Compound, Space group, Case, Functional, Remark, Electron effective mass m* [mₑ], experiment
Zn4HfSnO8, P2/m, -, PBEsol, -, 0.24, -
beta-tridymite SiO2, P63/mmc, +1.2% uniaxial strain along [11-20], PBEsol, -, 0.58, "SiO2 (amorphous): electron mass = 0.5 m_e (film, tunnelling effective mass, thermally grown thin oxide, Fowler-Nordheim tunnelling)"
monoclinic Mo4S4SeTe3, Pm, "biaxial ε∥ = +0.5%, (001) plane", PBE+D3(BJ), -, 0.68, -
GeF2, P212121, "+4.5% uniaxial strain along [001], other dimensions held", rev-vdW-DF2, -, 1.17, -
rhombohedral AlGa2ScS6, R3, -, r2SCAN, -, 0.56, -
H2O, P42nm, -, GLLB-SC, -, 0.50, -
orthorhombic CSi3O8, Fmm2, -, PBE, -, 0.60, -
monoclinic GaCuBr4, C2/m, -, SCAN, doubtful, 1.10, -
trigonal AlGaN2, P3m1, "biaxial ε∥ = -3%, (0001) plane", PBEsol, -, 0.26, -
MgZn2Se3, Imm2, +4.5% uniaxial strain along [001], GLLB-SC, -, 0.16, -
tetragonal AlScBi2O6, P4/mmm, -, r2SCAN, -, 0.19, -
orthorhombic Ti3ZrO8, C222, uniaxial [001] strain of +1.5%, LDA, -, 0.60, -
hexagonal MoSSe, P-6m2, -, GFN1-xTB (tight binding), doubtful: it relaxed to a cell whose proportions differ from the given one's by over 8%, 0.81, -
trigonal AlGa3N4, P3m1, -, LDA, -, 0.22, -
rhombohedral ZnMg6O7, R-3m, -, PBEsol, -, 0.42, -
orthorhombic Sn2AsBr, Pmn2_1, "biaxial ε∥ = +1%, (010) plane", LDA, doubtful, 0.20, -
orthorhombic Al7PAs6, Imm2, -, LDA, doubtful, 0.32, -
rhombohedral Sc2Se3, R-3m, -, LDA, -, 0.52, -
MnI2, -, sheet, PBE, -, 0.96, -
orthorhombic Bi2Se3, Pnma, "biaxial ε∥ = -3%, (010) plane", PBE+D3(BJ), -, 0.24, "unstrained Bi2Se3 (trigonal, R-3m): electron mass = 0.15 m_e (density-of-states)"
GeSi2O6, C2, -1% uniaxial strain along [100], PBEsol, -, 0.53, -
rhombohedral HfZn2SiO6, R3, -, PBE, -, 0.36, -
Sr2SnS4, Ama2, +1.2% biaxial strain in the (010) plane, PBEsol, -, 0.39, -
Ta2O5, Cm, +4.5% shear strain between [010] and [001], PBEsol, -, 2.72, -
monoclinic TiSi3O8, P2/m, -, PBE, -, 1.10, -
Pb2SnTiO6, Fm-3m, -, r2SCAN, -, 0.30, -
monoclinic Ni3Pd3Rb4S8, C2, "biaxial ε∥ = -1%, (001) plane", r2SCAN+rVV10, -, 1.11, -
beta-P4S5, -, -, rev-vdW-DF2, doubtful, 0.80, -
trigonal Cu3CsS2, P-3m1, -, PBE, -, 0.48, -
rhombohedral SnMg2GeO6, R3, -, PBE+D3(BJ), -, 0.31, -
h-BN, P6_3/mmc, uniaxial [11-20] strain of -0.8%, PBE, doubtful: the cell may not be fully relaxed, 0.53, -
cubic PbCsBr3, -, -, PBE, -, 0.23, -